First-principles data

1. hexagonal La2O3 (P-3m1), Ge on La's site, in its lowest form at each charge: HSE06 (remark: not checked against measurements) change in formation energy at a hydrostatic volume change of -1.5% (charge -1, Fermi level at the valence band top) 50 meV, change in formation energy at a hydrostatic volume change of +1.5% (charge -1, Fermi level at the valence band top) -69 meV, change in formation energy at -2% biaxial strain in the (001) plane (charge -1, Fermi level at the valence band top) -71 meV, change in formation energy at +2% biaxial strain in the (001) plane (charge -1, Fermi level at the valence band top) -180 meV, change in formation energy at -1% strain under uniaxial stress along [100] in the most favourable orientation (charge -1, Fermi level at the valence band top) -42 meV, change in formation energy at +1% strain under uniaxial stress along [100] in the most favourable orientation (charge -1, Fermi level at the valence band top) -37 meV
2. 4H-SiC (P6_3mc), nearest-neighbor Vac_Si–F_C pair, lowest-energy structure taken separately for each charge: HSE06 (remark: not checked against measurements) change in formation energy at a hydrostatic volume change of -1.5% (charge +1, Fermi level at the valence band top) 60 meV, change in formation energy at a hydrostatic volume change of +1.5% (charge +1, Fermi level at the valence band top) -75 meV, change in formation energy at -2% biaxial strain in the (001) plane (charge +1, Fermi level at the valence band top) 133 meV, change in formation energy at +2% biaxial strain in the (001) plane (charge +1, Fermi level at the valence band top) -110 meV, change in formation energy at -1% strain under uniaxial stress along [100] in the most favourable orientation (charge +1, Fermi level at the valence band top) 43 meV, change in formation energy at +1% strain under uniaxial stress along [100] in the most favourable orientation (charge +1, Fermi level at the valence band top) -16 meV
3. β-Ga2O3 (C2/m), C on O's site next to Cl on O's site, in its lowest form at each charge: HSE06 (remark: not checked against measurements) change in formation energy at a hydrostatic volume change of -1.5% (charge +1, Fermi level at the valence band top) 268 meV, change in formation energy at a hydrostatic volume change of +1.5% (charge +1, Fermi level at the valence band top) -263 meV, change in formation energy at -2% biaxial strain in the (001) plane (charge +1, Fermi level at the valence band top) 776 meV, change in formation energy at +2% biaxial strain in the (001) plane (charge +1, Fermi level at the valence band top) -621 meV, change in formation energy at -1% strain under uniaxial stress along [100] (charge +1, Fermi level at the valence band top) 112 meV, change in formation energy at +1% strain under uniaxial stress along [100] (charge +1, Fermi level at the valence band top) -104 meV
4. GaAs, nearest-neighbor H_i–Cu_Ga pair, lowest-energy structure taken separately for each charge: HSE06 change in formation energy at a hydrostatic volume change of -1.5% (charge -1, Fermi level at the valence band top) 39 meV, change in formation energy at a hydrostatic volume change of +1.5% (charge -1, Fermi level at the valence band top) -40 meV, change in formation energy at -2% biaxial strain in the (001) plane in the most favourable orientation (charge -1, Fermi level at the valence band top) -39 meV, change in formation energy at +2% biaxial strain in the (001) plane in the most favourable orientation (charge -1, Fermi level at the valence band top) -213 meV, change in formation energy at -1% strain under uniaxial stress along [110] in the most favourable orientation (charge -1, Fermi level at the valence band top) -45 meV, change in formation energy at +1% strain under uniaxial stress along [110] in the most favourable orientation (charge -1, Fermi level at the valence band top) -53 meV
5. CaF2-type CoSi2, Vac_Co: PBEsol (remark: not checked against measurements) change in formation energy at a hydrostatic volume change of -1.5% -86 meV, change in formation energy at a hydrostatic volume change of +1.5% 72 meV, change in formation energy at -2% biaxial strain in the (001) plane -79 meV, change in formation energy at +2% biaxial strain in the (001) plane 76 meV, change in formation energy at -1% strain under uniaxial stress along [100] -12 meV, change in formation energy at +1% strain under uniaxial stress along [100] 13 meV
6. wurtzite GaN (P63mc), Cr on Ga's site, in its lowest form at each charge: HSE06 (remark: not checked against measurements) change in formation energy at a hydrostatic volume change of -1.5% (charge 0) 22 meV, change in formation energy at a hydrostatic volume change of +1.5% (charge 0) -22 meV, change in formation energy at -2% biaxial strain in the (001) plane (charge 0) 110 meV, change in formation energy at +2% biaxial strain in the (001) plane (charge 0) -130 meV, change in formation energy at -1% strain under uniaxial stress along [100] in the most favourable orientation (charge 0) -8 meV, change in formation energy at +1% strain under uniaxial stress along [100] in the most favourable orientation (charge 0) -54 meV
7. Cu, Rh_Cu: PBEsol (remark: this method missed its lab check) change in formation energy at a hydrostatic volume change of -1.5% 48 meV, change in formation energy at a hydrostatic volume change of +1.5% -43 meV, change in formation energy at -2% biaxial strain in the (111) plane 90 meV, change in formation energy at +2% biaxial strain in the (111) plane -63 meV, change in formation energy at -1% strain under uniaxial stress along [100] 6 meV, change in formation energy at +1% strain under uniaxial stress along [100] -5 meV
8. m-HfO2, Zr_Hf, lowest-energy structure taken separately for each charge: HSE06 (remark: the supercell may bias an open shell's anisotropy; not checked against measurements) change in formation energy at a hydrostatic volume change of -1.5% (charge -1, Fermi level at the valence band top) 75 meV, change in formation energy at a hydrostatic volume change of +1.5% (charge -1, Fermi level at the valence band top) -56 meV, change in formation energy at -2% biaxial strain in the (001) plane (charge -1, Fermi level at the valence band top) 163 meV, change in formation energy at +2% biaxial strain in the (001) plane (charge -1, Fermi level at the valence band top) -136 meV, change in formation energy at -1% strain under uniaxial stress along [100] (charge -1, Fermi level at the valence band top) 68 meV, change in formation energy at +1% strain under uniaxial stress along [100] (charge -1, Fermi level at the valence band top) -67 meV